[r2SCAN+rVV10] Ni3Ga [Pm-3m]: magnetic moment = 0.25 μB per atom [expt.: Ni3Ga (Pm-3m): saturation moment per atom = 0.029 μB (doped with 0.1 at.% Fe; printed per Fe atom, magnetization)]
[PET-OMat-S (machine-learned potential)] MnFe2Co [P-6m2]: Voigt–Reuss–Hill shear modulus = 127.2 GPa, polycrystalline Young's modulus (Hill) = 314.3 GPa, C11 = 368.1 GPa, C12 = 98.85 GPa, C13 = 106.7 GPa, C33 = 427.7 GPa
[PBEsol0] Sc2In2AlGaN6 [Cm], 1/1 SL: computed bandgap = 3.50 eV
[PBE] Mg2RbAgF6 [P4/mmm], 2/2 SL: atomic volume = 13.3 Å³/atom